Calculated properties

Crystal, Symmetry, System, Functional, Remark, Result
the gas-phase reaction Al(N(CH3)2)2(CH3O) → Al(N(CH3)2)(CH3N)(CH3O) + CH3, -, -, r2SCAN+rVV10//PBE0-D3(BJ), not checked against measurements, reaction enthalpy at 298 K 328.7 kJ mol⁻¹
"a-InGaZnO4 (low density, 4.75 g/cc)", -, "In atom (bonded to 5 O at 2.11 to 2.20 Å), defect-free, quenched sample 3", r2SCAN with semicore states, "such values missed their lab check, which had only other elements; a learned potential made the glass", C_Q(¹¹⁵In) 325 MHz
"H/Si(001)-(2×1), H-covered everywhere but the reaction site", -, "reaction SiHCl3(g) → SiHCl2* + Cl* (dissociative adsorption; SiHCl2 goes to the C atom and Cl to the Si atom) at the two atoms of one dimer (bare Si and bare C), 2.36 nm² cell", r2SCAN+rVV10, -, Si-C bond length of the newly formed bond in the product 1.86 angstrom; Cl-Si bond length of the newly formed bond in the product 2.10 angstrom
Al adatom on Al-terminated θ-CuAl2(211), -, "ideal cut, lowest-energy termination", DFT (PBEsol), not checked against measurements; this ideal face wouldn't be stable in equilibrium, "effective formation energy E_f,eff at T = 300 °C, referenced to the stoichiometric bulk 0.17 eV"
TaSi2, P6222, "Mn migration by the vacancy mechanism, on Ta's site, paired with a vacancy of Ta", r2SCAN meta-GGA, -, Bader charge on Mn at the saddle point 0.45 e; local magnetic moment on Mn in the transition state 2.50 Bohr magnetons; relaxation volume at the saddle point -1.2 Å^3; nearest manganese-silicon distance at the transition state 2.52 angstrom; nearest manganese-tantalum distance at the transition state 3.19 angstrom
bare (110) face of tungsten, -, "MoCl5 adsorbed on a full inhibitor layer of p-toluidine (bound by toluidine → C7H8N* + ½ H2; 2.0 per nm²), 1.48 nm² cell", transition-state theory on rev-vdW-DF2//r2SCAN+rVV10, "not checked against measurements; each molecule is taken to wait as the bound ion; the adsorbed precursor is ionized, so this holds only at about one per cell; with estimated vibrations", Arrhenius E_des for intact molecular desorption at 400 °C 2.38 eV; log10 of the rate constant for non-dissociative desorption in s⁻¹ at 250 °C -6.1; log10 of the rate constant for non-dissociative desorption in s⁻¹ at 400 °C -1.0; log10 of the rate constant for non-dissociative desorption in s⁻¹ at 550 °C 2.3
non-crystalline Ta2O5 with 4.7 surface OH groups per square nanometer, -, "reaction [C4H9O3P]H* + Hf(NMe2)4 → [C4H9O3P]Hf(NMe2)3* + HNMe2 (Hf(NMe2)4 = tetrakis(dimethylamido)hafnium) at a full inhibitor layer of butylphosphonic acid (bound by BuPO3H2 + OH* → PC4H10O3* + H2O; 4.7 per nm²), less one molecule per cell,, 1.27 nm² cell", optB88-vdW//r2SCAN+rVV10, not checked against measurements; one patch of a glass that a learned potential made; the reference layer relaxed to a lower form; the slab has a lower form, "TS energy relative to separated reactants -1.18 eV; E_TS − E_IS, with the adsorbed state as initial state (IS) 0.02 eV; E(adsorbed products) − E(separated reactants) -2.10 eV; reaction energy including product desorption, relative to the separated reactants -1.53 eV"
"MFM capacitor at V = 0 (film: Pca21 Hf0.5Zr0.5O2 (001), both electrodes: TiN (111) with Ti termination)", -, "8 cation planes thick, ordered alloy, rock-salt TiN strained to fit the film, abrupt single-domain model, polarization counted from cubic fluorite, with 1/2 N added for each outermost cation at its top interface", RPBE on r2SCAN+rVV10 geometries, not checked against measurements, up-polarity energy with respect to down polarity -0.03 J/m^2
NaTaO3 in its perovskite form, -, "(001) film at -2% biaxial strain, space group Pnma, pseudocubic axes a ≤ b, single domain at 0 K and fixed strain", DFT-LDA, the same calculation in r2SCAN+rVV10 missed its lab check; a very soft mode makes the permittivity uncertain normal to the film; functionals disagree over twofold along one direction; the soft mode is very sensitive to the pseudopotentials, mean static dielectric constant ε_0 179; static ε_r perpendicular to the film surface 408; ε_s along a 64.9; static relative permittivity along the b axis 64.9; static relative permittivity along the c axis 408
"clean NiSi(010) (Pnma setting, b the shortest axis)", -, "O atom (bonded to 2 Si of the surface; one of 2 alike) of reacted O2 (split into 2 × O (on Si)), coverage 0.89 per nm²", r2SCAN ΔSCF on r2SCAN+rVV10 geometries, "not checked against measurements; the thin slab distorts; the surface is metastable, as it has a lower form; other products may be lower", "O 1s chemical shift from oxygen bonded to 2 H in the free H2O molecule, vacuum-referenced by adding the adsorbate-free surface's work function -4.78 eV; O 1s BE shift due to initial-state effects, relative to O with bonds to 2 H in H2O vapor, with the adsorbate-free surface's WF added 0.51 eV; relaxation contribution to the O 1s chemical shift relative to O bonded to 2 H in the free H2O molecule, after addition of the adsorbate-free substrate's work function -5.29 eV"
gaseous RhI4, -, name: rhodium tetraiodide, ωB97M-V//ωB97X-D3(BJ), "not checked against measurements; probably a little low, as the bonds to iodine come out too short", E(neutral) − E(anion) with both at the neutral equilibrium geometry 4.01 eV
"BuPO3H2 adsorbed on Si(100)-(2×1), with one Cl on each dimer atom", -, "coverage 0.42 per nm², reacted: 1 of its O on 1 Si, Cl came loose from the slab, and in the surface 1 Si-Cl bond opened", HSE06-D3//r2SCAN+rVV10, not checked against measurements; other products may be lower, E_ads for reactive adsorption from the gas phase (negative if exothermic) -0.96 eV
gaseous C2HF, -, name: fluoroacetylene, CCSD(T)//ωB97X-D3(BJ), the ion is at best metastable, AEA -0.24 eV
gaseous BHF⁻, -, "singlet, anion of: fluorohydridoboron", ωB97X-D3(BJ), -, zero-point energy 0.251 eV
gaseous LaCl2I, -, name: dichloroiodolanthanum, ωB97M-V//ωB97X-D3(BJ), -, iodine 5p content of the orbital vacated by vertical electron removal 91 %; lanthanum 5d content of the orbital vacated by vertical electron removal 4 %; root-mean-square (RMS) radius of the orbital from which the electron is removed in vertical ionization 1.7 angstrom
7.9 N atoms per nm² between two CsCl-type RuAl(110) crystals, -, "listed from the bottom up, close-packed rows parallel", PBEsol + Landauer transport, the same calculation in r2SCAN missed its lab check on sharp joins of pure metals; an idealized interface; a lower structure may exist, specific resistance (resistance × area) 1.54 fΩ m²; R̄ 67.7 %; Landauer–Büttiker conductance per unit area 0.4409 ×10¹⁵ S/m²
gas-phase dissociative ionization e⁻ + nPrCOOH → CH2C(O)OH⁺ (rearranged) + C2H5 + 2 e⁻, -, parent molecule: butyric acid, ωB97M-V//ωB97X-D3(BJ), -, 0 K thermochemical threshold energy 11.77 eV
alpha-quartz SiO2, -, "C incorporated on the O sublattice next to N incorporated on the O sublattice, charge 0, spin 1/2, about C1 symmetry, nucleus: Si with 3 O at 1.61 to 1.63 Å and 1 N at 1.76 Å, 2.94 Å from the atom with the most spin", r2SCAN on HSE06 geometries, -, ∫(ρ↑ − ρ↓) dV over the atom's Voronoi cell 0.015 electrons
dissociation of adsorbed CCC to adsorbed C2 and C on the Al termination of γ-TiAl(110), -, -, harmonic transition-state theory on RPBE//rev-vdW-DF2, the surface itself rearranges; a much lower path may exist, "base-10 logarithm of the forward reaction rate constant in s⁻¹ at 200 °C -4.7; base-10 logarithm of the forward reaction rate constant in s⁻¹ at 300 °C -1.5; base-10 logarithm of the forward reaction rate constant in s⁻¹ at 400 °C 0.7; log10 of the reverse rate coefficient in s⁻¹ per surface site at 300 °C, for unit coverages of the reacting species 2.7"
C2 adsorbed on the Mo/N-terminated (001) surface of β-Mo2N, -, -, rev-vdW-DF2, this method missed its lab check, ΔE_f [CH4(g)/H2(g) reference] 2.65 eV
noncentrosymmetric orthorhombic Pca2₁ polymorph of HfO2, -, "(101) film at -1% biaxial strain, lowest unconstrained path found for polarization reversal in 32 formula units", HSE06 on r2SCAN+rVV10 geometries, -, computed bandgap (at the transition state) 6.15 eV
SrNi2Sb2, I4/mmm, r2SCAN structure, r2SCAN with spin–orbit coupling + Boltzmann transport with a constant mean free path, the same calculation in r2SCAN missed its lab check, apparent carrier concentration from the magnitude of the mean Hall coefficient at 295 K 4.58 ×10²² cm⁻³; Hall mobility per nm of mean free path at 295 K 0.935 cm²/Vs
amorphous In-Ga-Zn oxide (In:Ga:Zn = 1:4:1), -, "Ga atom (neighbours O at 1.81, 1.88, 1.93 and 1.95 Å; H at 2.13 Å; nearest metal Ga at 2.86 Å; 2.13 Å from the defect) at interstitial H (charge 0; as H on metal; nearest metals Zn at 1.7 Å, Ga at 2.1 Å, Ga at 2.6 Å, Ga at 2.7 Å and Ga at 3.1 Å)", r2SCAN meta-GGA, a learned potential made the glass; this form is never the stable one in HSE06, l = 0 component of the spin population in the atom's PAW augmentation sphere -0.005 electrons; p-orbital spin population in the atom's PAW sphere -0.004 electrons; on-site d spin population (PAW sphere) 0.007 electrons
SiBr3⁺ formation from gas-phase SiHBr3 (e⁻ + SiHBr3 → SiBr3⁺ + H + 2e⁻), -, -, r2SCAN-D4//ωB97X-D3(BJ), not checked against measurements, 0 K thermochemical threshold energy 11.22 eV